Simulation summary

| Compound | Space group | Functional | Result |
|---|---|---|---|
| tetragonal Pd12In3Bi | P4/mmm | r2SCAN | field gradient Vzz (Bi) 4.49 ×10²¹ V/m²; field gradient's asymmetry (Bi) 0.00; quadrupole coupling size (Bi) 45.8 MHz; highest NQR line (Bi) 7.63 MHz |
| Si2ON2 | Cmc21 | r2SCAN | field gradient Vzz (N) -4.68 ×10²¹ V/m²; field gradient's asymmetry (N) 0.05; quadrupole coupling size (N) 2.31 MHz; highest NQR line (N) 1.76 MHz |
| orthorhombic NdMnO3 | - | r²SCAN+U | field gradient Vzz (Mn) -0.73 ×10²¹ V/m²; field gradient's asymmetry (Mn) 0.14; quadrupole coupling size (Mn) 5.82 MHz; highest NQR line (Mn) 1.74 MHz |
| trigonal BaSrZn2Ge2 | P-3m1 | r2SCAN | field gradient Vzz (Ba) -5.93 ×10²¹ V/m²; field gradient's asymmetry (Ba) 0.00; quadrupole coupling size (Ba) 33.9 MHz; highest NQR line (Ba) 16.9 MHz; field gradient Vzz (Sr) -0.81 ×10²¹ V/m²; field gradient's asymmetry (Sr) 0.00 |
| monoclinic Sr2YAg5S6 | C2/m | r2SCAN | field gradient Vzz (Sr) -1.43 ×10²¹ V/m²; field gradient's asymmetry (Sr) 0.82; quadrupole coupling size (Sr) 10.5 MHz; highest NQR line (Sr) 1.66 MHz; field gradient Vzz (Y) 2.50 ×10²¹ V/m²; field gradient's asymmetry (Y) 0.19 |
| C4H6ClN3O4 | P21/c | r²SCAN+rVV10 | field gradient Vzz (Cl) 0.43 ×10²¹ V/m²; field gradient's asymmetry (Cl) 0.83; quadrupole coupling size (Cl) 0.851 MHz; highest NQR line (Cl) 0.471 MHz |
| monoclinic Ti8ZnBi2 | C2/m | r2SCAN | field gradient Vzz (Zn) -0.73 ×10²¹ V/m²; field gradient's asymmetry (Zn) 0.26; quadrupole coupling size (Zn) 2.16 MHz; highest NQR line (Zn) 0.639 MHz; field gradient Vzz (Bi) 16.7 ×10²¹ V/m²; field gradient's asymmetry (Bi) 0.08 |
| cubic Ce4Sb3 | I-43d | r²SCAN+rVV10 | field gradient Vzz (Sb) 6.19 ×10²¹ V/m²; field gradient's asymmetry (Sb) 0.00; quadrupole coupling size (Sb) 81.3 MHz; highest NQR line (Sb) 24.4 MHz |
| Cs8Au4HCl3 | R-3m | r²SCAN+rVV10 | field gradient Vzz (H) 0.00 ×10²¹ V/m²; field gradient Vzz (Cl) -0.22 ×10²¹ V/m²; field gradient's asymmetry (Cl) 0.75; quadrupole coupling size (Cl) 0.443 MHz; highest NQR line (Cl) 0.242 MHz |
| triclinic PbFeBrCl4 | P-1 | r²SCAN+U+rVV10 | field gradient Vzz (Pb) 26.6 ×10²¹ V/m²; field gradient's asymmetry (Pb) 0.67; field gradient Vzz (Fe) 5.09 ×10²¹ V/m²; field gradient's asymmetry (Fe) 0.75; field gradient Vzz (Br) -19.6 ×10²¹ V/m²; field gradient's asymmetry (Br) 0.38 |
| Zr3Cu2Al4 | C2/m | r2SCAN | field gradient Vzz (Cu) 1.02 ×10²¹ V/m²; field gradient's asymmetry (Cu) 0.19; quadrupole coupling size (Cu) 5.44 MHz; highest NQR line (Cu) 2.74 MHz |
| LaZn9Al2 | I41/amd | r2SCAN | field gradient Vzz (La) 1.66 ×10²¹ V/m²; field gradient's asymmetry (La) 0.00; quadrupole coupling size (La) 8.25 MHz; highest NQR line (La) 1.77 MHz; field gradient Vzz (Al) -1.33 ×10²¹ V/m²; field gradient's asymmetry (Al) 0.76 |
| trigonal KPt(PO4)2 | P-3 | r2SCAN | field gradient Vzz (K) 2.43 ×10²¹ V/m²; field gradient's asymmetry (K) 0.00; quadrupole coupling size (K) 3.54 MHz; highest NQR line (K) 1.77 MHz; field gradient Vzz (P) -4.57 ×10²¹ V/m²; field gradient's asymmetry (P) 0.00 |
| tetragonal LaMgCuSi2 | I-4m2 | r2SCAN | field gradient Vzz (La) 6.42 ×10²¹ V/m²; field gradient's asymmetry (La) 0.00; quadrupole coupling size (La) 32.0 MHz; highest NQR line (La) 6.85 MHz; field gradient Vzz (Mg) -0.84 ×10²¹ V/m²; field gradient's asymmetry (Mg) 0.00 |
| monoclinic PbCeF6 | P2/c | r2SCAN | field gradient Vzz (Pb) -7.13 ×10²¹ V/m²; field gradient's asymmetry (Pb) 0.79; field gradient Vzz (Ce) -11.7 ×10²¹ V/m²; field gradient's asymmetry (Ce) 0.00 |
| orthorhombic Ba4MgGa3 | Pmm2 | r2SCAN | field gradient Vzz (Mg) -2.52 ×10²¹ V/m²; field gradient's asymmetry (Mg) 0.21; quadrupole coupling size (Mg) 12.1 MHz; highest NQR line (Mg) 3.60 MHz |